{"compound": "Mn solute at the bcc Mo Σ7 (321)[-111] STGB", "system": "number of solute atoms per unit GB area = 1.08 nm⁻²", "method": "r²SCAN", "remark": "this method missed its lab check", "segregation energy from its most stable site in bulk Mo (negative if bound) (most stable site) [eV]": -0.54}
{"compound": "cubic aluminum arsenide", "space_group": "F-43m", "system": "Be on Al's site at the As core of the perfect 60° dislocation, Burgers vector 1/2⟨110⟩, line along ⟨110⟩, glide plane (111), core structure: glide set, with a 5/7 ring and a single period, one defect per 16.1 Å of line", "method": "HSE06 on r²SCAN geometries", "remark": "not checked against measurements", "most stable charge state (at the core, Fermi level at mid-gap) [e]": 1, "most stable charge state (in the bulk, Fermi level at mid-gap) [e]": -1}